First-principles data

Compound, Symmetry, System, Method, Remark, Surface energy γ [J m⁻²]
NiWN2, "P6_3/mmc, No. 194", (10-14) facet, r2SCAN, -, 2.32
TlPO2F2, "Cmcm, No. 63", (1 3 0) facet, r2SCAN+rVV10, perhaps lowered by a distortion, 0.32
Mn3Cu, "P4/nmm, No. 129", (0 0 1) facet, r2SCAN, -, 1.94
NiPtGe, P4/nmm, "(110) surface, no spin", r2SCAN, -, 1.37
GeSeCl2, Pna21, (010) surface, r2SCAN, -, 0.03
B19 WIr, Pmma, (001) surface, r2SCAN, -, 2.69
Ca3Nb4O12F2, "C2/c, No. 15", (7 1 0) facet, r2SCAN, -, 1.01
KPa2P3, "P-3m1, No. 164", (0001) facet, r2SCAN, -, 0.57
BaInAsTe, "P2_1/c, No. 14", (0 0 1) facet, r2SCAN+rVV10, perhaps lowered by a distortion, 0.50
Zr2Co3Ga, "P6_3/mmc, No. 194", "(10-12) facet, non-spin-polarized", PBEsol, -, 2.21
AgMgCdAlTe4, "I-4, No. 82", (1 0 1) facet, r2SCAN+rVV10, -, 0.54
AuCd4, "I4/m, No. 87", (1 2 1) facet, r2SCAN+rVV10, -, 0.60